Calculated properties

Crystal & Space group & System & Functional & Remark & Isotropic HFCC for lanthanum-139 [MHz] & b(¹³⁹La) (A∥ = a$_{iso}$ + 2b) [MHz] \\
\hline
hexagonal lanthanum oxide & No. 164 & Hf$_{La}$–Sr$_{La}$ complex, charge +1, spin 1/2, about C1 symmetry, nucleus: La with 7 O at 2.34 to 2.80 Å, 2.8 Å from the atom with the most spin & HSE & a lower, rearranged state exists; the isotropic part lacks core polarization & -20.3 & -1.19 \\